Simulation summary

PBEsol on HSE06 geometries predicts that a substitutional Cr dopant in germanium (at the measured lattice, charge -1, spin 3/2, about C3v symmetry, nucleus: Cr with 4 Ge at 2.45 to 2.46 Å, part of the defect and with the most spin) (remark: transition-metal guests' couplings missed their lab check; may be spin-contaminated; sensitive to the k-mesh; the orbital term is left out, and may be large) has a Fermi contact hyperfine coupling of ⁵³Cr of 9.21 MHz and an anisotropic hyperfine constant b of ⁵³Cr (A∥ = a + 2b) of -2.34 MHz.
PBEsol on HSE06 geometries gives a Cr-on-B substitution in cubic boron nitride (charge +1, spin 1, about Td symmetry, nucleus: Cr with 4 N at 1.77 Å, part of the defect and with the most spin) (remark: transition-metal guests' couplings missed their lab check; the orbital term is left out, and may be large) a Fermi contact hyperfine coupling of ⁵³Cr of 16.5 MHz and an anisotropic hyperfine constant b of ⁵³Cr (A∥ = a + 2b) of 0.00 MHz.